formula; space group; method; result
BaCoIO6; P312; r²SCAN; distance to the next valence band 0.03 eV
Rh₂CoSn; No. 139; r²SCAN; states at the Fermi level 0.35 per eV per atom